crystal & space group & system & theory & remark & result \\
\hline
Ti3Mo2Ni & P4/mmm & - & TPSS & - & theoretical band gap 0.00 eV \\
IrN2 & P21/c & biaxial ε∥ = +1.2%, (010) plane & optB88-vdW & - & theoretical smallest direct gap 0.958 eV \\
CaScSe2 & R-3m & - & r2SCAN+SOC & - & density of states within about 0.2 eV of the Fermi level 0.488 states/eV per atom; mean Fermi velocity 4.611 10⁵ m/s \\
Hf2AlSi2 & Immm & - & HSE03 & - & volume 16.7 Å³/atom \\
Cd2Zn3S3Se2 & Imm2 & +1% biaxial strain in the (010) plane & Stillinger-Weber (force field) & - & volume 23.2 Å³/atom \\
fluorite-type PtAl2 & - & - & DFT-r2SCAN & doubtful & density of states within about 0.4 eV of the Fermi level 0.327 states/eV per atom \\
Sn7S5SeTe & R3m & constrained to the Pb7S5SeTe lattice & DFT-HSE06 & - & theoretical smallest direct gap 0.515 eV \\
Rb3LaCl6 & R-3 & - & DFT (LDA) & - & volume 34.5 Å³/atom \\
Hf2SnSb3 & P-4m2 & biaxial ε∥ = +1.5%, (100) plane & DFT-HSE06 & - & volume 24.0 Å³/atom \\
CaZnGa2Al & I-4m2 & biaxial ε∥ = +1.5%, (001) plane & DFT-PBEsol & - & lowest optical phonon at the zone centre (negative if imaginary) 76.65 cm⁻¹ \\
Ni5AuSn6 & R-3 & - & DFT-r2SCAN & - & volume 17.9 Å³/atom \\
ordered CdS0.25Se0.5Te0.25 & Amm2 & - & DFT-PBEsol & - & formation energy -0.51 eV/atom \\